The reaction O-H* + Ru(chd)(CO)3 → O-Ru(CO)3(chd·H)* (Ru(chd)(CO)3 = tricarbonyl(1,3-cyclohexadiene)ruthenium) at a full inhibitor layer of acetic acid (bound by AcOH + OH* → C2H3O2* + H2O; 3.4 per nm²) on amorphous SiO₂ surface with an OH density of 4.1 nm⁻² (A = 1.45 nm², P = 10 Pa) was studied in transition-state theory on rev-vdW-DF2//r2SCAN+rVV10 (remark: not checked against measurements; one patch of a glass that a learned potential made; the slab has a lower form; with estimated vibrations), where its log10 of the first-order rate constant for reaction of the adsorbed species, in s⁻¹, at 250 °C equals -16.8.
The reaction N-H* + Mo(MeCp)(CO)2(NO) → N-Mo(CO)2(NO)* + MeCpH (Mo(MeCp)(CO)2(NO) = dicarbonyl(methylcyclopentadienyl)(nitrosyl)molybdenum) at a full inhibitor layer of acetic acid (bound by AcOH + NH2* → C2H3O2* + NH3; 4.3 per nm²), less one molecule per cell, on amorphous Si₃N₄ with surface densities of 4.3 NH₂ and 4.3 NH per nm² (A = 1.16 nm², P = 10 Pa) was studied in transition-state theory on HSE06-D3(BJ)//r2SCAN+rVV10 (remark: not checked against measurements; its edge-sharing tetrahedra may be unusually reactive; one patch of a glass that a learned potential made; the slab has a lower form; with estimated vibrations), where its log10 of the first-order rate constant for reaction of the adsorbed species, in s⁻¹, at 250 °C equals -11.6.
Within transition-state theory on optB88-vdW//r2SCAN+rVV10, the reaction Hf(NMe2)4 → C8H23HfN4* + H* (by C-H scission; Hf(NMe2)4 = tetrakis(dimethylamido)hafnium) at a full inhibitor layer of butanethiol (bound by BuSH → C4H9S* + ½ H2; 6.1 per nm²) on bare (111) face of copper (A = 1.48 nm², P = 10 Pa) (remark: not checked against measurements; a surface atom is drawn up, over an unknown barrier; from a constrained structure, not a true saddle; with estimated vibrations) is found to have a log10 of the first-order rate constant for reaction of the adsorbed species, in s⁻¹, at 250 °C of -25.4.
Within transition-state theory on HSE06-D3(BJ)//r2SCAN+rVV10, the reaction O-H* + MoCl5 → O-MoCl4* + HCl at a full inhibitor layer of hexanethiol (bound by HexSH + OH* → C6H13S* + H2O; 4.5 per nm²) on amorphous Al₂O₃ surface with an OH density of 7.2 nm⁻² (A = 1.11 nm², P = 10 Pa) (remark: not checked against measurements; from a constrained structure, not a true saddle; its electronic state is in doubt; one patch of a glass that a learned potential made; the slab has a lower form; with estimated vibrations) is found to have a log10 of the first-order rate constant for reaction of the adsorbed species, in s⁻¹, at 400 °C of -5.4.
The reaction Ru(tmm)(CO)3 → Ru(tmm)(CO)2* + CO (Ru(tmm)(CO)3 = tricarbonyl(trimethylenemethane)ruthenium) on amorphous WO₃ surface bearing 4.1 OH groups per square nanometer, a model of the native oxide on W metal (A = 1.46 nm², P = 10 Pa) was studied in transition-state theory on optB88-vdW//r2SCAN+rVV10 (remark: r2SCAN+rVV10 missed its lab check on sticking probabilities; one patch of a glass that a learned potential made; with estimated vibrations), where its log10 of the first-order rate constant for reaction of the adsorbed species, in s⁻¹, at 250 °C equals -2.2.
Within transition-state theory on rev-vdW-DF2//r2SCAN+rVV10, the reaction Hf(NMe2)4 → HfC8H24N4(H)* (in which the surface's O-H bond parts, with what it took from the surface in brackets; Hf(NMe2)4 = tetrakis(dimethylamido)hafnium) at a full inhibitor layer of bis(dimethylamino)dimethylsilane (bound by SiMe2(NMe2)2 + H* → SiC4H12N* + C2H7N; 1.7 per nm²), less one molecule per cell, on amorphous HfO2 with 6.7 OH per nm² (1.19 nm² cell, gas at 10 Pa) (remark: not checked against measurements; one patch of a glass that a learned potential made; other bonds change too; with estimated vibrations) is found to have a log10 of the first-order rate constant for reaction of the adsorbed species, in s⁻¹, at 250 °C of 8.6.
The reaction [C4H12NSi]* + Ru(tmm)(CO)3 → [C4H12NSi]Ru(tmm)(CO)2* + CO (Ru(tmm)(CO)3 = tricarbonyl(trimethylenemethane)ruthenium) at a full inhibitor layer of bis(dimethylamino)dimethylsilane (bound by SiMe2(NMe2)2 + H* → SiC4H12N* + C2H7N; 1.4 per nm²) on Cu₂O(100) with 5.6×10¹⁴ cm⁻² bridging OH (copper native oxide model) (A = 1.43 nm², P = 10 Pa) was studied in transition-state theory on HSE06-D3(BJ)//r2SCAN+rVV10 (remark: not checked against measurements; an unconfirmed saddle; with estimated vibrations), where its log10 of the first-order rate constant for reaction of the adsorbed species, in s⁻¹, at 250 °C equals -9.3.
The reaction Mo(C6H6)2 → C12H11Mo* + H* (by C-H scission) at a full inhibitor layer of acetic acid (bound by AcOH → C2H3O2* + ½ H2; 7.4 per nm²), less one molecule per cell, on bare (110) face of tungsten (A = 1.48 nm², P = 10 Pa) was studied in transition-state theory on optB88-vdW//r2SCAN+rVV10 (remark: not checked against measurements; a higher saddle may lie on the way; a lower path may exist; a spectator ligand has slipped on or left its metal; with estimated vibrations), where its log10 of the first-order rate constant for reaction of the adsorbed species, in s⁻¹, at 250 °C equals -27.5.
Within transition-state theory on HSE06-D3(BJ)//r2SCAN+rVV10, the reaction Si-H* + PCl3 → Si-Cl* + PHCl2 on (2×1)-reconstructed Si₀.₅Ge₀.₅(100) with each dimer atom capped by one H (A = 1.22 nm², P = 10 Pa) (remark: r2SCAN+rVV10 missed its lab check on sticking probabilities; one random arrangement of the alloy; the saddle covers only part of the step; with estimated vibrations) is found to have a log10 of the first-order rate constant for reaction of the adsorbed species, in s⁻¹, at 250 °C of -1.1.
Within transition-state theory on ωB97M-V//r2SCAN+rVV10, the reaction HfI4 → HfI3* + I* on amorphous Ta₂O₅ surface with an OH density of 4.7 nm⁻² (A = 1.27 nm², P = 10 Pa) (remark: r2SCAN+rVV10 missed its lab check on sticking probabilities; a lower path may exist; includes a surface proton's move; one patch of a glass that a learned potential made; the saddle covers only part of the step; the slab has a lower form; with estimated vibrations) is found to have a log10 of the first-order rate constant for reaction of the adsorbed species, in s⁻¹, at 250 °C of 4.4.
Within transition-state theory on rev-vdW-DF2//r2SCAN+rVV10, the reaction [C2H6N]* + RuCp2 → C5H5* + [C2H6N]Ru(C5H5) (RuCp2 = bis(cyclopentadienyl)ruthenium) at a full inhibitor layer of bis(dimethylamino)dimethylsilane (bound by SiMe2(NMe2)2 → SiC4H12N* + C2H6N*; 1.1 per nm²) on TiN(100) (clean surface) (A = 1.78 nm², P = 10 Pa) (remark: not checked against measurements; a structure isn't fully relaxed; an upper limit; from a constrained structure, not a true saddle; its electronic state is in doubt; with estimated vibrations) is found to have a log10 of the first-order rate constant for reaction of the adsorbed species, in s⁻¹, at 250 °C of -21.2.
Within transition-state theory on rev-vdW-DF2//r2SCAN+rVV10, the reaction [C6H5N]H* + HfCpCl3 → [C6H5N]Hf(C5H5)Cl2* + HCl (HfCpCl3 = trichloro(cyclopentadienyl)hafnium) at a full inhibitor layer of aniline (bound by aniline → C6H6N* + ½ H2; 1.9 per nm²) on bare (0001) face of ruthenium (A = 1.57 nm², P = 10 Pa) (remark: not checked against measurements; a higher saddle may lie on the way; from a constrained structure, not a true saddle; the true top may be higher; with estimated vibrations) is found to have a log10 of the first-order rate constant for reaction of the adsorbed species, in s⁻¹, at 250 °C of -3.4.
The reaction MoCp2H2 → MoH(C5H5)2* + H* (MoCp2H2 = bis(cyclopentadienyl)dihydridomolybdenum) at a full inhibitor layer of butanethiol (bound by BuSH → C4H9S* + ½ H2; 5.9 per nm²), less one molecule per cell, on bare Mo(110) (1.54 nm² cell, gas at 10 Pa) was studied in transition-state theory on optB88-vdW//r2SCAN+rVV10 (remark: not checked against measurements; from a constrained structure, not a true saddle; the inhibitors move aside, over an unknown barrier; the top may be a constrained point on the way into the layer; with estimated vibrations), where its log10 of the first-order rate constant for reaction of the adsorbed species, in s⁻¹, at 250 °C equals -2.7.
The reaction O-H* + AsH3 → O-AsH2* + H2 on amorphous Si₂N₂O substrate exposing 1.7 NH₂, 3.4 OH and 3.4 NH sites per square nanometer (A = 1.18 nm², P = 10 Pa) was studied in transition-state theory on optB88-vdW//r2SCAN+rVV10 (remark: r2SCAN+rVV10 missed its lab check on sticking probabilities; its edge-sharing tetrahedra may be unusually reactive; one patch of a glass that a learned potential made; the slab has a lower form; with estimated vibrations), where its log10 of the first-order rate constant for reaction of the adsorbed species, in s⁻¹, at 250 °C equals -10.4.
Within transition-state theory on optB88-vdW//r2SCAN+rVV10, the reaction Ru(tmm)(CO)3 → C7H5O3Ru* + H* (by C-H scission, and then H2O leaves to the gas; Ru(tmm)(CO)3 = tricarbonyl(trimethylenemethane)ruthenium) at a full inhibitor layer of acetic acid (bound by AcOH + OH* → C2H3O2* + H2O; 5.7 per nm²), less one molecule per cell, on wurtzite CoO(0001) with 5.7 bridging OH per nm² (a model of cobalt's native oxide) (1.40 nm² cell, gas at 10 Pa) (remark: not checked against measurements; from a constrained structure, not a true saddle; the highest top is that of the by-product's leaving; the true top may be higher; this method nearly closes the oxide's gap; with estimated vibrations) is found to have a log10 of the first-order rate constant for reaction of the adsorbed species, in s⁻¹, at 250 °C of -4.8.
Within transition-state theory on ωB97M-V//r2SCAN+rVV10, the reaction butanal → butanal* (bound by its C and its O) on amorphous MoO₃ with an OH density of 4.1 nm⁻², as a model of native Mo oxide (A = 1.46 nm², P = 10 Pa) (remark: r2SCAN+rVV10 missed its lab check on sticking probabilities; a lower path may exist; one patch of a glass that a learned potential made; with estimated vibrations) is found to have a log10 of the first-order rate constant for reaction of the adsorbed species, in s⁻¹, at 250 °C of 0.2.
Within transition-state theory on optB88-vdW//r2SCAN+rVV10, the reaction Hf(NMe2)4 → Hf(NMe2)3* + NMe2* (Hf(NMe2)4 = tetrakis(dimethylamido)hafnium) at a full inhibitor layer of pyridine (bound by pyridine → C5H4N* + H*; 3.8 per nm²), less one molecule per cell, on bare (001) face of TiSi₂ in the C54 structure (Strukturbericht notation) (A = 1.57 nm², P = 10 Pa) (remark: not checked against measurements; an unconfirmed saddle; the inhibitors move aside, over an unknown barrier; the slab has a lower form; with estimated vibrations) is found to have a log10 of the first-order rate constant for reaction of the adsorbed species, in s⁻¹, at 250 °C of -21.4.
Within transition-state theory on HSE06-D3(BJ)//r2SCAN+rVV10, the reaction hexyne → C6H10* (in which its C bonds to the surface's O; hexyne = 3-hexyne) on hydroxylated (-111) surface of monoclinic ZrO₂, with 4.5 bridging OH groups per nm² (A = 1.33 nm², P = 10 Pa) (remark: r2SCAN+rVV10 missed its lab check on sticking probabilities; with estimated vibrations) is found to have a log10 of the first-order rate constant for reaction of the adsorbed species, in s⁻¹, at 250 °C of -1.2.
Within transition-state theory on optB88-vdW//r2SCAN+rVV10, the reaction [C4H12NSi]* + Ru(tmm)(CO)3 → [C4H12NSi]Ru(tmm)(CO)2* + CO (Ru(tmm)(CO)3 = tricarbonyl(trimethylenemethane)ruthenium) at a full inhibitor layer of bis(dimethylamino)dimethylsilane (bound by SiMe2(NMe2)2 + H* → SiC4H12N* + C2H7N; 1.9 per nm²), less one molecule per cell, on disordered RuO2 layer on Ru(0001), with 3.8 OH per nm² (a model of ruthenium's native oxide) (1.57 nm² cell, gas at 10 Pa) (remark: not checked against measurements; an unconfirmed saddle; its electronic state is in doubt; one patch of a glass that a learned potential made; with estimated vibrations) is found to have a log10 of the first-order rate constant for reaction of the adsorbed species, in s⁻¹, at 250 °C of -6.3.